Crystal & Space group & Theory & Result \\
\hline
Li2BaMg2Si2 & R-3m & r²SCAN & depth of absorption at 30.4 nm by TDDFT 181.7 nm; depth of absorption at 58.4 nm by TDDFT 26.1 nm; reflectance at 30.4 nm by TDDFT 0.10 %; reflectance at 58.4 nm by TDDFT 1.5 %; depth of absorption at 30.4 nm over that at 58.4 nm 7.0 \\
AcCl3 & P63/m & LDA & depth of absorption at 30.4 nm by TDDFT 130.8 nm; depth of absorption at 58.4 nm by TDDFT 7.2 nm; reflectance at 30.4 nm by TDDFT 0.48 %; reflectance at 58.4 nm by TDDFT 11.1 %; depth of absorption at 30.4 nm over that at 58.4 nm 18.1 \\
β-MoB2 & R-3m & LDA & depth of absorption at 30.4 nm by TDDFT 11.0 nm; depth of absorption at 58.4 nm by TDDFT 6.5 nm; reflectance at 30.4 nm by TDDFT 1.91 %; reflectance at 58.4 nm by TDDFT 40.1 % \\
MgRh6P4 & P-6m2 & LDA & depth of absorption at 30.4 nm by TDDFT 16.7 nm; depth of absorption at 58.4 nm by TDDFT 7.3 nm; reflectance at 30.4 nm by TDDFT 1.09 %; reflectance at 58.4 nm by TDDFT 21.3 % \\
MnPt5As & #123 & LDA & depth of absorption at 30.4 nm by TDDFT 12.2 nm; depth of absorption at 58.4 nm by TDDFT 5.3 nm; reflectance at 30.4 nm by TDDFT 1.71 %; reflectance at 58.4 nm by TDDFT 20.9 % \\
LiGaCl4 & #82 & LDA & depth of absorption at 30.4 nm by TDDFT 208.1 nm; depth of absorption at 58.4 nm by TDDFT 13.5 nm; reflectance at 30.4 nm by TDDFT 0.21 %; reflectance at 58.4 nm by TDDFT 6.0 %; depth of absorption at 30.4 nm over that at 58.4 nm 15.4 \\
ReIr3B2 & #139 & LDA & depth of absorption at 30.4 nm by TDDFT 17.2 nm; depth of absorption at 58.4 nm by TDDFT 4.8 nm; reflectance at 30.4 nm by TDDFT 1.45 %; reflectance at 58.4 nm by TDDFT 38.2 % \\
AlHS2 & #9 & LDA & depth of absorption at 30.4 nm by TDDFT 375.5 nm; depth of absorption at 58.4 nm by TDDFT 22.8 nm; reflectance at 30.4 nm by TDDFT 0.18 %; reflectance at 58.4 nm by TDDFT 6.8 %; depth of absorption at 30.4 nm over that at 58.4 nm 16.4 \\
Tc3IrSi4 & #146 & LDA & depth of absorption at 30.4 nm by TDDFT 17.8 nm; depth of absorption at 58.4 nm by TDDFT 8.1 nm; reflectance at 30.4 nm by TDDFT 0.67 %; reflectance at 58.4 nm by TDDFT 34.4 % \\
TaRhSi & #62 & LDA & depth of absorption at 30.4 nm by TDDFT 9.4 nm; depth of absorption at 58.4 nm by TDDFT 8.4 nm; reflectance at 30.4 nm by TDDFT 1.79 %; reflectance at 58.4 nm by TDDFT 27.5 % \\
ScBeB4 & #65 & LDA & depth of absorption at 30.4 nm by TDDFT 11.6 nm; depth of absorption at 58.4 nm by TDDFT 11.0 nm; reflectance at 30.4 nm by TDDFT 2.44 %; reflectance at 58.4 nm by TDDFT 25.6 % \\
Re2PtC & #187 & r²SCAN & depth of absorption at 30.4 nm by TDDFT 19.9 nm; depth of absorption at 58.4 nm by TDDFT 4.1 nm; reflectance at 30.4 nm by TDDFT 1.11 %; reflectance at 58.4 nm by TDDFT 34.9 % \\
Li3Se & #176 & LDA & depth of absorption at 30.4 nm by TDDFT 585.8 nm; depth of absorption at 58.4 nm by TDDFT 54.7 nm; reflectance at 30.4 nm by TDDFT 0.04 %; reflectance at 58.4 nm by TDDFT 1.6 %; depth of absorption at 30.4 nm over that at 58.4 nm 10.7 \\
WTc4 & #87 & LDA & depth of absorption at 30.4 nm by TDDFT 10.9 nm; depth of absorption at 58.4 nm by TDDFT 4.5 nm; reflectance at 30.4 nm by TDDFT 1.27 %; reflectance at 58.4 nm by TDDFT 44.8 % \\
EuS2 & #14 & LDA & depth of absorption at 30.4 nm by TDDFT 32.2 nm; depth of absorption at 58.4 nm by TDDFT 17.2 nm; reflectance at 30.4 nm by TDDFT 0.75 %; reflectance at 58.4 nm by TDDFT 4.9 %; depth of absorption at 30.4 nm over that at 58.4 nm 1.9 \\
K2PuCl6 & #12 & LDA & depth of absorption at 30.4 nm by TDDFT 60.8 nm; depth of absorption at 58.4 nm by TDDFT 11.2 nm; reflectance at 30.4 nm by TDDFT 0.50 %; reflectance at 58.4 nm by TDDFT 5.3 %; depth of absorption at 30.4 nm over that at 58.4 nm 5.4 \\